First-principles data

crystal  case  functional  remark  result
HfO2 (polar orthorhombic, No. 29) doped with Si and Ce on 3.12% and 3.12% of the cation sites respectively  stress-free, one quasi-random Hf30SiCeO64 cell, uniform polarization reversal with the polar and spacer layers swapping roles  r²SCAN  the same calculation in r2SCAN+rVV10 missed its lab check; another path to the same state is lower; real films switch at far lower fields  ideal coercive field from the steepest point of the switching energy profile, forward 11.6 MV/cm; theoretical intrinsic coercivity from the steepest slope of the polarization-reversal path, backward 12.0 MV/cm
alpha-cristobalite SiO2 (101) surface carrying 4.9 × 10¹⁴ single silanols/cm²  band of the O-H stretch of hydrogen-bonded OH bonded to Si (the lower in wavenumber of 2 such; one mode per cell) at the reacting site after the step Ge-O-H* + Hf(NMe2)4 → Ge-O-Hf(NMe2)3* + HNMe2 (earlier: GeCl4 binds at O-H and loses Cl as HCl, then H2O replaces the grafted group's Cl with OH, releasing HCl (three times)), 1.6 nm² cell  PBEsol  the product may have lower forms  ⟨d⟩ of the stretching bonds 1.019 Å
the aqueous cleavage of the Si-Si bond of SiHF-Si on an edge of a ten-atom cage cut from silicon and capped with H, as on a (100) face (a cluster model of silicon) by OH⁻ with N(CH3)4⁺  3 further explicit waters, etchant at 1 mol/L, its parts already together, associative path  ωB97M-V/C-PCM//B3LYP-D4  this method missed its lab check  ΔG of the reactant complex vs. separated reactants (25 °C) 35.0 kJ/mol; Gibbs free energy at 25 °C of adduct intermediate Int1 referenced to the infinitely separated reactants -40.1 kJ/mol; second-intermediate free energy referenced to the free reactants (bond broken, entering group bonded to the centre, 25 °C) -40.2 kJ/mol; ΔG(separated reactants → H-transfer TS3) at 25 °C -31.4 kJ/mol; ΔG(separated reactants → product complex) at 25 °C -106.2 kJ/mol
A-type La2O3  defect pair of yttrium on the lanthanum site and a hydrogen interstitial defect (Y_La–H_i), charge 0, spin 1/2, about Cs symmetry, nucleus: La with 7 O at 2.35 to 2.74 Å, 4.81 Å from the atom with the most spin, mean of 2 alike  HSE06  this charge is never the stable one; the isotropic part lacks core polarization  smallest-magnitude principal value of the ¹³⁹La hyperfine tensor 18.4 MHz; ¹³⁹La A-tensor principal component (intermediate in magnitude) 18.5 MHz; lanthanum-139 principal hyperfine constant A_zz (largest in magnitude) 29.2 MHz
B2H6 on clean GaAs(110)  coverage 0.74 per nm², intact  rev-vdW-DF2//r²SCAN+rVV10  the same calculation in r2SCAN+rVV10 missed its lab check  adsorption energy, negative when adsorption is favourable -0.29 eV
SiH(CH3)3 adsorbed on Mo(110) precovered with 4.5 N(CH3)2 per nm²  1.12 nm² cell  rev-vdW-DF2  this method missed its lab check on clean surfaces  surface binding energy of the adsorbate, E_b (negative if bound) -0.34 eV
antipolar orthorhombic (Pbca) HfO2 with Ca on 3.12% of the cation sites and W on 3.12% of the cation sites  stress-free, one quasi-random Hf30CaWO64 cell  r²SCAN+rVV10  -  effective number of nearest neighbors of Ca 6.8; mean bond distance of Ca to its bonded neighbours 2.296 Å; effective number of nearest neighbors of Hf 6.8; mean bond distance of Hf to its bonded neighbours 2.132 Å; effective number of nearest neighbors of W 6.6; mean bond distance of W to its bonded neighbours 1.982 Å
the gas-phase protolysis Ta((CH3)3CN)(N(CH3)2)3 + (CH3)3CNH2 → Ta((CH3)3CNH)((CH3)3CN)(N(CH3)2)2 + HN(CH3)2  -  r²SCAN-D4//ωB97X-D3(BJ)  the same calculation in ωB97M-V missed its lab check on transition metals' reaction enthalpies  ΔH of reaction at 298 K 0.2 kJ/mol
parallel-plate capacitor of wurtzite-type Al0.67Sc0.33N(0001) with both Mo(110) plates grounded  8 cation planes thick, ordered alloy with zigzag chains of the rarer cation, bcc Mo strained to fit the film, abrupt single-domain model, with Sc in place of all the outermost cations at its top interface, polarized toward the top interface, planes counted from the interface that the polarization points away from  r²SCAN+rVV10  not checked against measurements  layer-projected DOS at the Fermi energy, cation layer 1 0.038 per eV per cation; layer-projected DOS at the Fermi energy, cation layer 2 0.0037 per eV per cation; layer-projected DOS at the Fermi energy, cation layer 3 0.00046 per eV per cation; layer-projected DOS at the Fermi energy, cation layer 4 6e-05 per eV per cation; layer-projected DOS at the Fermi energy, cation layer 5 0.00012 per eV per cation; layer-projected DOS at the Fermi energy, cation layer 6 0.00065 per eV per cation
a-InGaZnO (In:Ga:Zn = 1:1:2)  Ga atom (bonded to 4 O; 3.26 Å from the defect) at an O vacancy holding one H (charge -1; as H on metal; the missing O was bonded to 1 Ga and 2 Zn; nearest metals Zn at 1.6 Å, Ga at 1.7 Å, Zn at 2.1 Å, Zn at 3.2 Å and Ga at 3.3 Å)  LAK on r²SCAN geometries  such values missed their lab check; a learned potential made the glass; it may ionize in a larger cell; metals trap two of the electrons, and in HSE06 such forms are almost never as stable as charge +1; the sign means little, as η is near 1  ⁷¹Ga C_Q 7.7 MHz
zircon-type HfSiO4  manganese on the hafnium site (Mn_Hf), net spin 4 μB at charge -1 and 5 μB at charge -2  DD-r²SCAN  from an extrapolated curve; such barriers missed their lab check, and real ones can be far lower  height of the crossing point above the initial-state minimum in the configuration coordinate diagram, hole capture at q = -2 1.62 eV
TaCl5(ads) → TaCl4(ads) + Cl(ads) on Al-terminated Al3Ta(110) at an Cl precoverage of 7.2 nm⁻²  1.4 nm² cell  harmonic transition-state theory on optB88-vdW//rev-vdW-DF2  the same calculation in rev-vdW-DF2 missed its lab check on clean surfaces' barriers; the surface itself rearranges; the layer rearranges into a lower form than its reference; the barrier may be far too high, as the path may not begin at the reactant's lowest pose; counts from the reactant's rearranged layer; may include a further rebuilding of the surface; DFT didn't follow the whole path; may be too fast, as any rise to the separated fragments isn't counted  log10 k_fwd (s⁻¹) at 200 °C -1.6; log10 k_fwd (s⁻¹) at 300 °C 0.8; log10 k_fwd (s⁻¹) at 400 °C 2.4
adsorbate-free Ru(0001) surface  ordered monolayer of the carboxylic acid C19H38O2 (R-COOH → RCOO* + ½ H2, R = octadecyl), 5.29 molecules per nm², 1 per cell  optB88-vdW on rev-vdW-DF2 geometries  not checked against measurements  grafting energy per molecule from the vapour onto the ungrafted surface (favourable when negative) -3.39 eV
second intermediate in the aqueous cleavage of the Si-N bond of Si(NH2)(OH)2-N(SiH3)2 (a cluster model of silicon nitride) by HO2⁻ (keeping its O-O bond)  3 further explicit waters, etchant at 1 mol/L, associative path; at this point: adduct  B3LYP-D4/C-PCM  -  interatomic distance r(Si-N) for the bond to the departing group 1.834 Å
SiBCN glass (H atomic fraction 8%, model stoichiometry Si28B24N54C8H10)  reaction Si-C + CH3OH → Si-OCH3 + H-C of one molecule with one Si-C bond, at one 1.9 Å bond picked as typical, with the attacked Si bonded to 3 N and 1 C, and the leaving C to 2 B and 2 Si at angles of 99°, 107° and 119° to the bond  r²SCAN on r²SCAN+rVV10 geometries  barely checked against measurements; the glass is a bond-switching model; other bonds change too; this glass's gap and easiest reactions may be those of defects; probably about 0.2 eV too low, to judge by coupled cluster on molecules; the highest of 2 saddles  reaction barrier measured from the free molecule and the empty glass 6.53 eV
ZnO  defect pair of sodium on the zinc site and sulfur on the oxygen site (Na_Zn–S_O), in its lowest form at each charge  HSE06  the pair may not be bound; its two charges lie on unlike sites or axes; not checked against measurements  trap level E_t − E_v (-/+) 0.94 eV; d(E_T − E_V)/dp, +1/-1 level -10 meV/GPa; shift per unit pressure of the (+1/-1) trap depth measured from the conduction band edge, E_C − E_T 26 meV/GPa
bare α-Al2O3(0001)  reaction SiH2(NEt2)2 → SiH2(NEt2)* + NEt2* (dissociative adsorption), 1.37 nm² cell  r²SCAN+rVV10  the saddle may be that of another motion; so low a frequency is only rough  transition-state ν_imag (lower bound) 134 1/cm
near-interface trivalent silicon (two Si back bonds, one O back bond), HfSiO4 on Si(001)  0.6 Å into the Si from interface 2, the lower (001) face of Si against HfSiO4, total charge 0, reaction: Si• + HF → Si-F + H  RPBE  one path at one site in one model; not checked against measurements  ΔE of reaction, isolated reactants to isolated products 0.42 eV
amorphous GaZnO_x (Ga/Zn = 5/1)  O atom (bonded to 3 Ga; to 4 Ga without the defect; 3.02 Å from the defect) at an O vacancy (charge 0; the missing O was bonded to 3 Ga and 1 Zn; nearest metals Ga at 1.4 Å, Ga at 1.8 Å, Zn at 2.6 Å, Ga at 2.8 Å and Ga at 3.5 Å)  r²SCAN  not checked against measurements; a learned potential made the glass; includes a lasting rearrangement of the glass; with the core hole its sign may differ  ΔE_B(O 1s, initial state) with respect to the pristine-film O average -0.01 eV; initial-state ΔBE(O 1s) vs. the same atom without the defect 0.21 eV
chlorine-terminated Ge(111) surface  reaction P(SiH3)3(g) + Cl* → P(SiH3)2* + SiH3Cl(g) (exchange with a surface group; the two bonds swap partners) at a surface Ge atom, 1.25 nm² cell  HSE06-D3(BJ)//r²SCAN+rVV10  not checked against measurements; a higher saddle may lie on the way; the saddle covers only part of the step  activation barrier relative to the adsorbed state 1.76 eV; ΔE_TS with reactants at infinite separation as reference 1.33 eV; ΔE‡_rev (adsorbed products) 1.76 eV; overall activation energy, largest rise from any state to a later one, with desorption included 1.76 eV
one Br atom on free-standing graphene with a four-atom hole (one C and its three neighbours) whose 6 rim atoms each carry one H  at the transition state for passing through  r²SCAN+rVV10  -  highest harmonic vibrational frequency of the guest (sheet fixed) 236 1/cm; 2nd highest harmonic wavenumber of the guest with the sheet frozen 193 1/cm
4H-SiC  palladium on the silicon site (Pd_Si), 4H polytype, charge 0, spin 1, on the hexagonal site of Si, about Cs symmetry, nucleus: Si with 4 C at 1.85 to 1.90 Å, 3.11 Å from the atom with the most spin, mean of 2 alike  HSE06  the ground state is unsure; the isotropic part lacks core polarization  ²⁹Si HFC A_xx (principal value of smallest magnitude) 8.04 MHz; middle principal silicon-29 HFC value by magnitude 8.41 MHz; silicon-29 hyperfine interaction along the principal axis of strongest coupling 8.68 MHz
transition state of the gas-phase protolysis WO2Cl2 + (CH3)3CNH2 → WO2((CH3)3CNH)Cl + HCl  singlet path  ωB97X-D3(BJ)  -  modulus of the imaginary frequency ω‡ 400 1/cm; total Hirshfeld charge of the reactant 1 fragment -0.20 e
reaction Co(acac)2* → Co(CH3C(O)CHC(CH2)O)(acac)* + H* on Si-terminated CoSi2(111) precovered with 2.7 N(CH3)2 per nm²  1.49 nm² cell, acac: acetylacetonate  RPBE//rev-vdW-DF2  -  saddle-point energy with respect to the gaseous reactant 2.27 eV; TS energy shift, covered minus clean surface, gas-referenced 1.23 eV